decomposition of adsorbed Mo(C2H4)Cl4 to adsorbed MoCl4 and adsorbed C2H4 on the Mo(110) surface was studied in RPBE//rev-vdW-DF2 (remark: no saddle was found on the path), where its energy of the proposed path's top above the adsorbed reactant equals 0.04 eV.